Calculated properties

We ran RPBE on rescaled PBEsol geometries on a large monolayer-high island on the (10-10) surface of Co (P6₃/mmc) (unreconstructed, Wulff shape at 0 K from the step along [-12-10] and the step along [0001]) (remark: the same calculation in r2SCAN+rVV10 missed its lab check) and found that its greatest island width divided by narrowest island width is 1.50, its fraction of the island perimeter made up of steps along [-12-10] is 53 % and its fraction of the island perimeter made up of steps along [0001] is 47 %.